{"formula": "monoclinic CFN₂Sc", "sg": "C2/c", "xc": "hybrid DFT (HSE06)", "calculated band gap [eV]": 4.80}
{"formula": "tetragonal ClCsF₂Pb", "sg": "P4mm", "xc": "r2SCAN, of the electrons alone, at long wavelengths", "birefringence": 0.195, "refractive index": 1.732}
{"formula": "hexagonal CuIn", "sg": "P6/mmm", "xc": "DFT-PBEsol", "phonon-limited resistivity at 300 K along the best direction [μΩ cm]": 7.22, "ratio of the highest to the lowest resistivity by direction": 1.32, "phonon-limited resistivity at 77 K by Ziman's formula [μΩ cm]": 1.68, "rise of the phonon-limited resistivity with temperature at 300 K [% per K]": 0.35, "Drude lifetime of the electrons at 300 K [fs]": 13.0, "plasma energy in PBEsol [eV]": 6.61}
{"formula": "orthorhombic CdPd₂Ra₂", "sg": "Immm", "xc": "DFT (r2SCAN)", "volume [Å³/atom]": 30.1}
{"formula": "hexagonal As₄INaO₆", "sg": "P6/mmm", "xc": "r2SCAN+rVV10", "calculated band gap [eV]": 3.02}
{"formula": "tetragonal Be₄Ir₅Pt", "sg": "P4/mmm", "xc": "DFT (r2SCAN)", "density [g/cm³]": 17.13, "energy above competing phases [meV/atom]": 11, "cohesive energy [eV/atom]": 6.17, "states at Fermi level [per eV per atom]": 0.33}
{"formula": "Rb3BaHTe2", "sg": "I4mm", "xc": "DFT (r2SCAN)", "density [g/cm³]": 4.06, "energy above competing phases [meV/atom]": 33, "cohesive energy [eV/atom]": 2.78}
{"formula": "LiCu2TaS4", "sg": "P-42m", "xc": "DFT (r2SCAN)", "formation energy [eV/atom]": -0.93}